First-principles data

monoclinic magnesium tungstate, put: Na, on: Mg, density: 19, kelvin: 700, level: hse06-edges, depth: 1.5 / py-sc-fermi, on r²SCAN's energies with HSE06's band edges (remark: with a chosen level of 1.5 eV) / log10 of the free hole concentration in cm⁻³ at 700 K: 8.6 / EF − E_VBM (T = 700 K): 1.76 eV